Computed values

ordered Cd0.75Zn0.25S0.5Te0.5 (space group R3m) was studied in HISS+SOC, where its calculated band gap equals 1.0 eV.
Within mBJ, Rb3SbF6 (space group R3) (-1% biaxial strain in the (0001) plane) is found to have a calculated band gap of 6.0 eV.
C4Cl4S3 (space group P-1) (biaxially strained by +0.75% in the (001) plane) was studied in PBE0, where its calculated band gap equals 3.9 eV.
Within MS-B86bl, H2Ca2O3 (space group P-3m1) is found to have a calculated band gap of 4.5 eV.